anatase TiO₂, [100], [001] shear strain component = +3% by PET-MAD-S 1.6 (machine-learned potential) → E_strain 1.247 meV per atom, shearing stress 1.244 GPa